Calculated properties

With r²SCAN+rVV10, we obtain for a-Al0.55Hf0.18La0.16Ti0.11O1.645 (remark: a learned potential made the glass) a density ρ of 5.228 g/cm^3, an elastic modulus of 134 GPa, an average cation coordination of 5.48, a bond length averaged over all bonds of 2.044 angstrom and an energy of formation of -3.44 eV per atom. Calculations on a-Nb0.52Ti0.48O2.26 with r²SCAN+rVV10 (remark: a learned potential made the glass) yield a density ρ of 4.234 g/cm^3, an elastic modulus of 89.4 GPa, an average cation coordination of 5.61, a bond length averaged over all bonds of 1.946 angstrom and an energy of formation of -3.04 eV per atom. With r²SCAN+rVV10, we obtain for a-Zr0.7Si0.2Ti0.1O2 (remark: a learned potential made the glass) a density ρ of 4.663 g/cm^3, an elastic modulus of 106 GPa, an average cation coordination of 5.77, a bond length averaged over all bonds of 2.038 angstrom and an energy of formation of -3.45 eV per atom. With r²SCAN+rVV10, we obtain for amorphous hafnium lanthanum aluminum oxynitride (La/(Hf+La+Al) = 0.28, Al/(Hf+La+Al) = 0.25, N/(N+O) = 0.35) (remark: a learned potential made the glass) a density ρ of 7.325 g/cm^3, an elastic modulus of 122 GPa, an average cation coordination of 5.61, a bond length averaged over all bonds of 2.203 angstrom and an energy of formation of -2.87 eV per atom. Calculations on amorphous Bi25Zr25Hf6Te44 oxide with r²SCAN+rVV10 (remark: a learned potential made the glass) yield a density ρ of 6.128 g/cm^3, an elastic modulus of 49.3 GPa, an average cation coordination of 4.99, a bond length averaged over all bonds of 2.111 angstrom and an energy of formation of -1.97 eV per atom. Calculations on a-Ga0.14As0.26Se0.6 with r²SCAN+rVV10 (remark: a learned potential made the glass) yield a density ρ of 4.536 g/cm^3, an elastic modulus of 20.2 GPa, a mean number of nearest neighbours of 2.66, a bond length averaged over all bonds of 2.424 angstrom and an energy of formation of -0.222 eV per atom. Calculations on a-Ge0.06As0.05Se0.89 with r²SCAN+rVV10 (remark: a learned potential made the glass) yield a density ρ of 4.249 g/cm^3, an elastic modulus of 12.5 GPa, a mean number of nearest neighbours of 2.17, a bond length averaged over all bonds of 2.375 angstrom and an energy of formation of 0.0255 eV per atom. With r²SCAN+rVV10, we obtain for a-Zn0.42Ge0.29Ga0.16Hf0.13O1.5 (remark: a learned potential made the glass) a density ρ of 5.788 g/cm^3, an elastic modulus of 103 GPa, an average cation coordination of 4.67, a bond length averaged over all bonds of 1.938 angstrom and an energy of formation of -2.04 eV per atom. With r2SCAN, we obtain for amorphous Ti32Zr26W24B18 (remark: a learned potential made the glass) a density ρ of 8.553 g/cm^3, a mean number of nearest neighbours of 11.9, a bond length averaged over all bonds of 2.855 angstrom and an energy of formation of -0.0120 eV per atom. Calculations on a-In0.65Hf0.24Zr0.11O1.675 with r²SCAN+rVV10 (remark: a learned potential made the glass) yield a density ρ of 7.328 g/cm^3, an elastic modulus of 115 GPa, an average cation coordination of 5.84, a bond length averaged over all bonds of 2.141 angstrom and an energy of formation of -2.51 eV per atom. Calculations on a-Si0.6Mg0.4O1.6 with a learned potential yield a density ρ of 2.514 g/cm^3, a number density of atoms of 75.44 atoms/nm³ and a mean coordination of the cations of 4.279. Calculations on a-Sn0.39Zn0.34Ga0.14Mg0.13O1.46 with r²SCAN+rVV10 (remark: a learned potential made the glass) yield a density ρ of 5.820 g/cm^3, an elastic modulus of 114 GPa, an average cation coordination of 5.03, a bond length averaged over all bonds of 2.017 angstrom and an energy of formation of -1.87 eV per atom. Calculations on a-La0.53Ti0.47O1.735 with r²SCAN+rVV10 (remark: a learned potential made the glass) yield a density ρ of 5.315 g/cm^3, an elastic modulus of 95.4 GPa, an average cation coordination of 6.38, a bond length averaged over all bonds of 2.273 angstrom and an energy of formation of -3.61 eV per atom. With r²SCAN+rVV10, we obtain for amorphous As39Sb28Se33 (remark: a learned potential made the glass) a density ρ of 5.135 g/cm^3, an elastic modulus of 23.0 GPa, a mean number of nearest neighbours of 2.70, a bond length averaged over all bonds of 2.593 angstrom and an energy of formation of -0.0160 eV per atom. Calculations on a-Al0.5La0.31Ti0.19O1.595 with r²SCAN+rVV10 (remark: a learned potential made the glass) yield a density ρ of 4.405 g/cm^3, an elastic modulus of 102 GPa, an average cation coordination of 5.45, a bond length averaged over all bonds of 2.120 angstrom and an energy of formation of -3.43 eV per atom. With r²SCAN+rVV10, we obtain for amorphous silicon aluminum oxynitride (Al/(Si+Al) = 0.08, N/(N+O) = 0.42) (remark: a learned potential made the glass) a density ρ of 2.767 g/cm^3, an elastic modulus of 149 GPa, an average cation coordination of 4.01, a bond length averaged over all bonds of 1.693 angstrom and an energy of formation of -2.08 eV per atom. With r²SCAN+rVV10, we obtain for a-Ta0.48W0.26Ge0.17Ti0.09O2.5 (remark: a learned potential made the glass) a density ρ of 6.006 g/cm^3, an elastic modulus of 59.4 GPa, an average cation coordination of 5.20, a bond length averaged over all bonds of 1.899 angstrom and an energy of formation of -2.59 eV per atom. With a learned potential, we obtain for a-Ge0.27Sb0.22Se0.51 a density ρ of 4.916 g/cm^3, a number density of atoms of 34.16 atoms/nm³ and a mean number of nearest neighbours per atom of 2.894. With r2SCAN, we obtain for Ni0.64Ir0.18P0.18 metallic glass (remark: a learned potential made the glass) a density ρ of 11.13 g/cm^3, a mean number of nearest neighbours of 11.7, a bond length averaged over all bonds of 2.510 angstrom and an energy of formation of -0.163 eV per atom. Calculations on amorphous Zr64Y36 oxynitride with 20% N with r²SCAN+rVV10 (remark: a learned potential made the glass) yield a density ρ of 5.346 g/cm^3, an elastic modulus of 135 GPa, an average cation coordination of 6.04, a bond length averaged over all bonds of 2.203 angstrom and an energy of formation of -3.29 eV per atom. With r²SCAN+rVV10, we obtain for a-Hf0.52La0.3Ti0.18O1.85 (remark: a learned potential made the glass) a density ρ of 7.506 g/cm^3, an elastic modulus of 113 GPa, an average cation coordination of 6.47, a bond length averaged over all bonds of 2.216 angstrom and an energy of formation of -3.68 eV per atom. With r2SCAN, we obtain for amorphous cobalt-zirconium-tantalum-chromium (60 at.% Co, 20 at.% Zr, 11 at.% Ta and 9 at.% Cr) (remark: a learned potential made the glass) a density ρ of 9.253 g/cm^3, a mean number of nearest neighbours of 12.4, a bond length averaged over all bonds of 2.712 angstrom and an energy of formation of 0.0246 eV per atom. Calculations on amorphous Hf70Si24Sr6 oxide with r²SCAN+rVV10 (remark: a learned potential made the glass) yield a density ρ of 7.429 g/cm^3, an elastic modulus of 111 GPa, an average cation coordination of 5.80, a bond length averaged over all bonds of 2.061 angstrom and an energy of formation of -3.51 eV per atom. Calculations on a-Ge0.4Te0.53S0.07 with r²SCAN+rVV10 (remark: a learned potential made the glass) yield a density ρ of 5.257 g/cm^3, an elastic modulus of 25.9 GPa, a mean number of nearest neighbours of 2.79, a bond length averaged over all bonds of 2.644 angstrom and an energy of formation of 0.0229 eV per atom. With r²SCAN+rVV10, we obtain for a-Si0.52Sr0.39Zn0.09O1.52 (remark: a learned potential made the glass) a density ρ of 3.631 g/cm^3, an elastic modulus of 62.5 GPa, an average cation coordination of 5.24, a bond length averaged over all bonds of 2.177 angstrom and an energy of formation of -3.07 eV per atom. With r²SCAN+rVV10, we obtain for amorphous hafnium aluminum oxynitride (Al/(Hf+Al) = 0.38, N/(N+O) = 0.19) (remark: a learned potential made the glass) a density ρ of 7.749 g/cm^3, an elastic modulus of 161 GPa, an average cation coordination of 5.53, a bond length averaged over all bonds of 2.028 angstrom and an energy of formation of -3.14 eV per atom. Calculations on a-Si0.57B0.3Mg0.13O1.72 with r²SCAN+rVV10 (remark: a learned potential made the glass) yield a density ρ of 2.184 g/cm^3, an elastic modulus of 53.1 GPa, an average cation coordination of 3.78, a bond length averaged over all bonds of 1.625 angstrom and an energy of formation of -2.82 eV per atom. Calculations on Fe0.68Nb0.09B0.23 metallic glass with r2SCAN (remark: a learned potential made the glass) yield a density ρ of 7.413 g/cm^3, a mean number of nearest neighbours of 12.1, a bond length averaged over all bonds of 2.498 angstrom and an energy of formation of 0.00139 eV per atom. Calculations on a-Hf0.89Ba0.11O1.89 with r²SCAN+rVV10 (remark: a learned potential made the glass) yield a density ρ of 8.736 g/cm^3, an elastic modulus of 129 GPa, an average cation coordination of 6.44, a bond length averaged over all bonds of 2.196 angstrom and an energy of formation of -3.70 eV per atom. Calculations on a-Ge0.09Sb0.3Se0.61 with r²SCAN+rVV10 (remark: a learned potential made the glass) yield a density ρ of 4.975 g/cm^3, an elastic modulus of 19.2 GPa, a mean number of nearest neighbours of 2.56, a bond length averaged over all bonds of 2.568 angstrom and an energy of formation of -0.200 eV per atom. Calculations on a-Zr0.94Al0.06O1.97 with r²SCAN+rVV10 (remark: a learned potential made the glass) yield a density ρ of 5.402 g/cm^3, an elastic modulus of 143 GPa, an average cation coordination of 6.47, a bond length averaged over all bonds of 2.120 angstrom and an energy of formation of -3.64 eV per atom. With r²SCAN+rVV10, we obtain for amorphous Ga17Sb15Te62Se6 (remark: a learned potential made the glass) a density ρ of 5.587 g/cm^3, an elastic modulus of 22.8 GPa, a mean number of nearest neighbours of 2.82, a bond length averaged over all bonds of 2.755 angstrom and an energy of formation of -0.133 eV per atom.